One impact of a neutral 25 eV Ar atom on SiO2(101) (α-cristobalite) with a surface Cl density of 4.9 nm⁻² (θ = 0°, impact point 0.1 Å from the uppermost Si atom, impact parameter 0.79 Å to an Cl at +1.9 Å and 0.10 Å to an Si at 0 Å relative to the top, Ts = 0 K) was studied in r2SCAN molecular dynamics (remark: one trajectory, not a mean), where its maximum depth d_max of Ar below the topmost host atom (negative above it) equals -1.57 angstrom, its nearest approach of the impinging particle to any chlorine atom equals 1.73 angstrom, its nearest approach of the impinging particle to any oxygen atom equals 2.36 angstrom, its nearest approach of the impinging particle to any silicon atom equals 2.46 angstrom, its largest kinetic energy acquired by a recoiling Si atom of the target equals 1.53 eV and its largest kinetic energy acquired by a recoiling O atom of the target equals 1.95 eV.